{"formula": "dissociative electron capture by gaseous CHFI to give CFI⁻ and atomic hydrogen", "xc": "PBE0-D3(BJ)//ωB97X-D3(BJ)", "remark": "not checked against measurements", "0 K thermochemical threshold energy [eV]": 1.78}
{"formula": "amorphous InGaZnO_x (In/Ga/Zn molar ratio 1/2/1)", "case": "Zn atom (bonded to 5 O; 2.41 Å from the defect) at interstitial H (charge -1; as a hydroxyl; nearest metals Zn at 2.3 Å, Zn at 2.4 Å, Ga at 2.5 Å, In at 2.7 Å and In at 3.0 Å)", "xc": "LAK on r2SCAN geometries", "remark": "such values missed their lab check; a learned potential made the glass; metals trap two of the electrons, and in HSE06 such forms are almost never as stable as charge +1", "zinc-67 quadrupolar coupling C_Q [MHz]": 17.2}
{"formula": "OH,H-co-terminated Si(100)-(2×1), one OH and one H per dimer, with same-side placement of every OH in the row", "case": "etch step (*Si)2(*SiH)Si(OH) + HBr(g) → (*Si)2(*SiH)SiBr + H2O(g) (HBr replacing OH), 1.18 nm² supercell", "xc": "ωB97M-V//r2SCAN+rVV10", "remark": "r2SCAN+rVV10 missed its lab check on barriers; a higher saddle may lie on the way; the saddle covers only a later part of the step; the saddle covers only part of the step", "reverse activation energy from the adsorbed products [eV]": 0.70}
{"formula": "α-quartz SiO2", "sg": "P3221", "case": "interstitial B, charge +2, spin 1/2, about C1 symmetry, nucleus: O with 1 B at 1.52 Å and 2 Si at 1.70 to 1.75 Å, 1.52 Å from the atom with the most spin", "xc": "HSE06", "remark": "this charge is never the stable one", "net p-electron spin within the atom's projector augmented-wave sphere [electrons]": 0.028}
{"formula": "tetragonal (P42/nmc) HfO2 with Ta on 12.5% of the cation sites and compensating vacancies on 3.12% of the cation sites", "case": "stress-free, one quasi-random Hf27Ta4O64 cell", "xc": "PBEsol", "remark": "the same calculation in r2SCAN+rVV10 missed its lab check; the tetragonal cell is distorted, and is tetragonal only on average; linear only in small fields", "mean static dielectric constant at fixed strain": 40.6, "smallest principal component of the clamped static dielectric tensor": 23.5, "middle eigenvalue of the static dielectric tensor at fixed strain": 40.9, "largest principal low-frequency dielectric constant, clamped (fixed strain)": 57.4}
{"formula": "non-crystalline In-Ga oxide of metal composition In:Ga = 2:1", "case": "In atom (with a share of the trapped electrons; neighbours O at 2.12, 2.18, 2.34 and 2.49 Å; nearest metal In at 2.79 Å; 3.41 Å from the defect) at interstitial H (charge -1; as a hydroxyl; nearest metals Ga at 2.4 Å, In at 2.4 Å, Ga at 2.4 Å, In at 2.7 Å and Ga at 2.7 Å)", "xc": "r2SCAN", "remark": "a learned potential made the glass; the structure isn't a minimum in HSE06; metals trap two of the electrons, and in HSE06 such forms are almost never as stable as charge +1", "ns(defect) − ns(no defect) within the same atom's sphere": 0.22}
{"formula": "antipolar orthorhombic (Pbca) HfO2 with Gd on 6.25% of the cation sites and compensating vacancies on 1.56% of the O sites", "case": "stress-free, one quasi-random Hf30Gd2O63 cell", "xc": "LDA", "remark": "not checked against measurements", "pseudocubic short-axis length [Å]": 4.984, "median of the three pseudocubic lattice parameters [Å]": 5.027, "longest pseudocubic lattice parameter [Å]": 5.193}
{"formula": "amorphous InGaZnO_x (In/Ga/Zn molar ratio 4/1/1)", "case": "In atom (neighbours O at 2.06, 2.06, 2.16 and 2.20 Å; H at 2.05 Å; nearest metal Ga at 3.23 Å; 2.05 Å from the defect) at an O vacancy holding two H (charge 0; as two H on metals; the missing O was bonded to 4 In; nearest metals In at 2.2 Å, In at 2.2 Å, In at 2.2 Å, In at 2.3 Å and In at 3.7 Å)", "xc": "LAK ΔSCF on r2SCAN geometries", "remark": "not checked against measurements; a learned potential made the glass; includes a lasting rearrangement of the glass", "ΔEB(In 3d) with respect to the pristine-film In average [eV]": 0.09}
{"formula": "Al", "sg": "Fm-3m", "case": "S on Al's site at the 1/2⟨110⟩ edge dislocation, b = 1/2⟨110⟩, line direction ⟨112⟩, slip plane (111), defect spacing of 9.8 Å along the line", "xc": "PBEsol", "remark": "the same calculation in r2SCAN missed its lab check", "segregation energy to the dislocation, sign chosen so that positive means attraction [eV]": 0.64}
{"formula": "cubic diamond (C)", "case": "substitutional arsenic, Δμi = 0 for all elements, relative to the elemental phases", "xc": "HSE06", "remark": "not checked against measurements", "formation energy with the Fermi level at midgap [eV]": 8.27, "energetically most favorable charge state, Fermi level halfway between VBM and CBM [e]": 1, "defect formation energy at the valence band maximum (q = +1) [eV]": 5.62, "defect formation energy at the valence band maximum (q = 0) [eV]": 10.47}
{"formula": "N(CH3)4⁺-assisted Ge–Si cleavage by aqueous OH⁻ in the Ge(SiH3)(OH)2-SiH3 model of SiGe", "case": "3 additional explicit water molecules, 1 M preassociated etchant, associative pathway", "xc": "ωB97M-V/C-PCM//B3LYP-D4", "remark": "this method missed its lab check; the change with temperature is unreliable; ωB97M-V's barriers for Ge and SiGe are far above those from measured etch rates", "log10 of the reaction rate per bond in 1/s from the Eyring equation at 80 °C with the preassociated etchant complex at 1 M": 2.7}
{"formula": "one Cs atom on a free-standing trigonal-prismatic (1H) WS2 monolayer lacking one S atom in the upper face and the S atom directly beneath it", "xc": "HSE06+rVV10 on r2SCAN+rVV10 geometries", "remark": "not checked against measurements", "penetration barrier through the sheet from the landing site [eV]": 9.87}
{"formula": "clean (110) surface of GaAs", "case": "C atom (bonded to O and 2 C; one of 2 alike) of intact adsorbed acetylacetone (enol), areal coverage of 0.74 per square nanometer", "xc": "PBEsol ΔSCF on r2SCAN+rVV10 geometries", "remark": "its lab check passed, but had no case like this; less sure, as electrons probably drifted into a level that the hole pulls down", "binding energy Eb of the carbon 1s level with respect to the vacuum level of the surface without adsorbates (calibrated to one measured line) [eV]": 291.72}
{"formula": "amorphous InGaZnO4 (cooled at 3 K/ps)", "case": "Zn atom (bonded to 5 O; 2.39 Å from the defect) at interstitial H (charge +1; as a hydroxyl; nearest metals Zn at 2.4 Å, Zn at 2.5 Å, In at 2.7 Å, Ga at 2.7 Å and Zn at 2.8 Å)", "xc": "HSE06 on r2SCAN geometries", "remark": "such values missed their lab check; a learned potential made the glass; includes a lasting rearrangement of the glass", "zinc-67 quadrupolar coupling C_Q [MHz]": -26.3}
{"formula": "fcc Ni", "case": "substitutional lithium", "xc": "PBEsol", "remark": "the same calculation in RPBE missed its lab check", "trace of the relaxation volume tensor [Å³]": -0.2, "strain derivative of the formation energy under tensile biaxial strain in the (111) plane [meV/%]": 4, "dE_f/dε (uniaxial stress ∥ [100], tensile ε > 0) [meV/%]": 1}
{"formula": "HfZrO4", "sg": "Pc", "case": "defect pair of an oxygen monovacancy and the hydrogen interstitial, polar orthorhombic phase, Hf and Zr in alternate (001) planes, charge +1, on the O site with 2 Hf at 2.04 to 2.14 Å and 1 Zr at 2.17 Å, atom: Hf with 1 H at 2.10 Å and 6 O at 2.10 to 2.20 Å, 2.1 Å from the defect", "xc": "r2SCAN", "remark": "the H fills the vacancy", "QTAIM atomic charge of Hf in the ground state [e]": 2.61, "Bader charge difference Δq of Hf (defective minus pristine crystal) [e]": -0.05}
{"formula": "C replacing one Si atom at a depth of 0.6 Å in Ni-terminated δ-Ni2Si(100)", "case": "b < a < c setting", "xc": "BEEF-vdW on rescaled rev-vdW-DF2 geometries", "remark": "the same calculation in rev-vdW-DF2 missed its lab check on pure metals", "energy of segregation from the corresponding site 3.5 Å deep to this site (negative if favorable) [eV]": -0.60}
{"formula": "W(110) with a terrace F coverage of 0.9 nm⁻²", "case": "etch step *WF2 + *F → WF3(g) (the W is an adatom, and takes F from the terrace), 1.13 nm² supercell", "xc": "rev-vdW-DF2//r2SCAN+rVV10", "remark": "not checked against measurements", "ΔE_rxn (to adsorbed products) [eV]": 0.05}
{"formula": "CH3OH adsorbed on the Co(0001) surface", "xc": "rev-vdW-DF2", "remark": "this method missed its lab check", "E_ads (negative if bound) [eV]": -0.57, "energy of formation from CH4(g), H2O(g) and H2(g) [eV]": 0.60}
{"formula": "Co_3 cluster adsorbed on Ir(111)", "case": "lowest-energy isomer identified, without surface reaction", "xc": "r2SCAN+rVV10", "remark": "this method missed its lab check; the reference is hcp Co, though this method puts fcc lower", "energy per atom above the bulk-metal reference [eV]": 0.59}
{"formula": "second transition state in the aqueous cleavage of the Al-N bond of Al(OH)2(H2O)-NHAl(OH)2(H2O) (a cluster model of AlN) by acetic acid", "case": "3 further explicit waters, etchant at 1 mol/L, a path on which the metal first binds the new group; at this point: Al-N breaks and H transfer", "xc": "B3LYP-D4/C-PCM", "Al–N distance to the leaving group [Å]": 2.970, "imaginary frequency magnitude [cm-1]": 90}
{"formula": "2H-WS2", "sg": "P63/mmc", "case": "carbon at the tungsten position, Δμi = 0 for all elements, relative to the elemental phases", "xc": "rev-vdW-DF2 with HSE06 band edges", "remark": "not checked against measurements", "formation energy with the Fermi level at midgap [eV]": 7.49, "energetically most favorable charge state, Fermi level halfway between VBM and CBM [e]": -1}
{"formula": "CCC(C)CCHC(C)O* dissociation into CCC(C)CCHCO* and C* on Ru(10-11)", "xc": "optB88-vdW//rev-vdW-DF2", "remark": "the same calculation in rev-vdW-DF2 missed its lab check", "ETS − EIS, with the adsorbed reactant as initial state [eV]": 0.89}
{"formula": "amorphous InGaZnO_x (In/Ga/Zn molar ratio 3/1/2)", "case": "O atom (bonded to 1 In, 1 Ga and 2 Zn at 1.91 to 2.14 Å), no defects, quench #6", "xc": "LAK on r2SCAN geometries", "remark": "such values missed their lab check; a learned potential made the glass", "C_Q (e²qQ/h) of ¹⁷O [MHz]": 2.95}
{"formula": "SiH4 adsorbed on fluorinated wurtzite ZnO(10-10), with 11.9 F per nm²", "case": "coverage 0.75 per nm², intact", "xc": "r2SCAN+rVV10", "remark": "the surface is metastable, as it has a lower form", "shortest H(adsorbate)-Zn(surface) bond length [Å]": 2.08, "maximum change in Si–H bond length upon adsorption [Å]": 0.026}
{"formula": "gas-phase reaction Si(CH3)3(N(C(CH3)(NCH3))(CH3)) → HMe-amd + Si(CH2)(CH3)2", "case": "HMe-amd: N,N'-dimethylacetamidine", "xc": "transition-state theory on PBE0-D3(BJ) with Lindemann falloff", "remark": "the same calculation in ωB97M-V missed its lab check on main-group rates; the saddle lies below the separated products", "log10 k(T, p) in s⁻¹ for T = 300 °C, p = 100 Pa, bath gas N2": -11.0}
{"formula": "isolated neutral Li–Se atom pair", "case": "lowest-energy electronic state found", "xc": "scalar-relativistic r2SCAN", "HOMO level at 1.4 Å separation [eV]": -6.03, "HOMO level at 1.5 Å separation [eV]": -5.81, "HOMO level at 1.6 Å separation [eV]": -5.61, "HOMO level at 1.8 Å separation [eV]": -5.12, "HOMO level at 2 Å separation [eV]": -4.83}
{"formula": "Si2N2O", "sg": "Cmc21", "case": "interstitial La, in the lowest form on its migration path", "xc": "PBEsol", "remark": "not checked against measurements", "lowest principal value of the force dipole tensor at defect charge q = +3, Fermi level at the top of the valence band (positive when it dilates the crystal) [eV]": -3.0, "intermediate principal value of the elastic dipole tensor (positive = expansive) for charge state +3, Fermi level at the VBM [eV]": 1.3, "largest elastic dipole eigenvalue at charge +3, Fermi energy at the valence-band maximum (positive if the lattice expands) [eV]": 9.8}
{"formula": "reaction Al(CH3CH(CH2)CH3)* + H* → Al* + CH3CH(CH3)CH3* on Al-terminated γ-TiAl(110)", "xc": "r2SCAN+rVV10//rev-vdW-DF2", "remark": "this method puts whole depositions too far uphill; the slab's lower magnetic state isn't used", "energy change of the surface reaction, each species adsorbed on its own [eV]": 1.04}
{"formula": "isolated neutral Y–Lu atom pair", "case": "lowest electronic state found, unrestricted calculation", "xc": "scalar-relativistic Hartree-Fock", "remark": "unlike r2SCAN's", "number of unpaired electrons (nα − nβ) at r = 1 Å": 2, "number of unpaired electrons (nα − nβ) at r = 1.2 Å": 4, "number of unpaired electrons (nα − nβ) at r = 2 Å": 4, "number of unpaired electrons (nα − nβ) at r = 2.6 Å": 2}
{"formula": "fragmentation of a C6 chain adsorbed on Rh(111) into 2 surface-bound CCC species", "case": "chain-C6: a chain of bare carbon atoms", "xc": "RPBE//rev-vdW-DF2", "remark": "the surface itself rearranges", "ETS − EIS, with the adsorbed reactant as initial state [eV]": 1.57}
{"formula": "antipolar o-ZrO2 (100) film (Pbca, freestanding, 6 cation layers thick)", "case": "top and bottom surfaces each with 1 HCl added per 27 Å², Miller indices of the 10.1 × 5.3 × 5.1 Å cell", "xc": "one-shot HSE06 on r2SCAN+rVV10 orbitals and geometries", "remark": "not checked against measurements; sensitive to the arrangement of H; the k-mesh can miss a band edge", "average ionization potential of the two surfaces [eV]": 8.50, "electron affinity averaged over both surfaces [eV]": 3.56, "calculated energy band gap (counting any surface states) [eV]": 4.9}